DFT results

| Crystal | Symmetry | Case | Method | Result |
|---|---|---|---|---|
| Fe$_2$Co$_2$Al | R$\bar{3}$m | (0001) surface plane, 12.4 Å film | TASK | net spin moment 1.70 μB per atom |
| Ti$_4$AuInC$_2$ | P$\bar{6}$m2 | Pb$_{\mathrm{In}}$ center, 1 in 4 | r²SCAN+SOC | ΔE$_{sub}$ 0.30 eV |
| AlBNP | Pmc2$_1$ | Ge$_{\mathrm{B}}$ center, 1 in 8 | MACE-MPA-0 (machine-learned potential) | ΔE$_{sub}$ 1.06 eV |
| Sc$_2$HfRu$_3$ | P4/mmm | (101) surface plane, 9.1 Å film | r2SCAN | E$_{vac}$ − E$_F$ 3.59 eV |